Computed values

Within PBEsol, the neutral indium self-interstitial (In_{i}) in ordered In0.125Ga0.625Al0.25N (P-42m, #111) (32-site supercell, all Δμ = 0 relative to the elemental phases) is found to have a formation enthalpy of 9.4 eV.